Simulation summary

Task: estimate the r2SCAN result for BaPd3Hg2 (Pmmm) (no spin).
Answer: theoretical density 10.76 g/cm3, cohesive energy (E_coh) 3.07 eV atom⁻¹ and DOS(EF) 0.307 per eV per atom

Q: What does r²SCAN+rVV10 give for Sc4Sb3Te (Cmmm, No. 65)?
A: The theoretical density is 5.55 g/cm3, the E_compound − E_competing phases is 8 meV atom⁻¹, the cohesive energy (E_coh) is 4.65 eV atom⁻¹ and the DOS(EF) is 0.29 per eV per atom.

Task: estimate the r2SCAN result for Tb5Zn4In (P4/mmm).
Answer: theoretical density 8.33 g/cm3, E_compound − E_competing phases 2 meV atom⁻¹ and DOS(EF) 0.81 per eV per atom

Task: estimate the r²SCAN+U+rVV10 result for CuMn2O6 (P-31m).
Answer: theoretical density 5.32 g/cm3, E_compound − E_competing phases 150 meV atom⁻¹ and DOS(EF) 0.40 per eV per atom

Task: estimate the HSEsol result for Sn3Ti16FeO40 (P1, No. 1).
Answer: theoretical density 4.86 g/cm3 and E_compound − E_competing phases 50 meV atom⁻¹

Q: What does r²SCAN+D4 give for As4Se2S3 (C2/c, No. 15)?
A: The theoretical density is 3.94 g/cm3 and the E_compound − E_competing phases is 92 meV atom⁻¹.

Q: What does r²SCAN0 give for Hf4CrCa23O32 (P2/m, No. 10)?
A: The theoretical density is 4.29 g/cm3 and the E_compound − E_competing phases is 31 meV atom⁻¹.

Task: estimate the r2SCAN result for α-Ta5Si3 (I4/mcm).
Answer: theoretical density 13.02 g/cm3, E_compound − E_competing phases 52 meV atom⁻¹, cohesive energy (E_coh) 7.30 eV atom⁻¹ and DOS(EF) 0.40 per eV per atom
Experiment gives it a density of 13.06 g/cm³ (X-ray).

Q: What does PBEsol give for In5Co2Zr4 (P2/m, No. 10)?
A: The theoretical density is 8.11 g/cm3, the E_compound − E_competing phases is -22 meV atom⁻¹ and the DOS(EF) is 0.51 per eV per atom.

Q: What does r2SCAN give for CdPo (F-43m, No. 216)?
A: The theoretical density is 6.93 g/cm3, the E_compound − E_competing phases is -220 meV atom⁻¹ and the cohesive energy (E_coh) is 1.99 eV atom⁻¹.
In the lab, it shows a density of 7.2 g/cm³ (sphalerite).

Task: estimate the r²SCAN+rVV10 result for NbCsN2 (I-42d, No. 122).
Answer: theoretical density 5.05 g/cm3 and cohesive energy (E_coh) 5.34 eV atom⁻¹

Task: estimate the r²SCANh result for Zn7Mg25S32 (P-43m, No. 215) (without spin polarization).
Answer: theoretical density 2.47 g/cm3